Computed values

*SiBrCl → *SiCl + *Br on TaSi2(10-12) (Si-terminated) by harmonic transition-state theory on RPBE//rev-vdW-DF2 => log10 of the forward rate constant in s⁻¹ at 200 °C 9.2, log10 of the forward rate constant in s⁻¹ at 300 °C 9.8, log10 of the forward rate constant in s⁻¹ at 400 °C 10.2, 300 °C reverse rate constant per site at unit coverages, log10(k/s⁻¹) 4.5
8-formula-unit anatase TiO2 supercell with 5 Zr substituted for Ti, one quasi-random structure, cell and atomic positions fully optimized by GGA-PBEsol (remark: the same calculation in r2SCAN+rVV10 missed its lab check; these methods wrongly put other TiO2 phases below rutile) => relative energy (rutile = 0) -69.3 meV per formula unit
C2H4 adsorbed on Al/Rh-terminated RhAl(110) by RPBE//rev-vdW-DF2 (remark: the same calculation in rev-vdW-DF2 missed its lab check on binding energies) => harmonic ΔG_ads at 200 °C, 10 Pa 0.73 eV, harmonic ΔG_ads at 300 °C, 10 Pa 0.97 eV, harmonic ΔG_ads at 400 °C, 10 Pa 1.20 eV
gaseous ZnMe2(NMe3), name: dimethyl(trimethylamine)zinc by ωB97M-V without VV10//ωB97X-D3(BJ) => μ_tot 3.60 D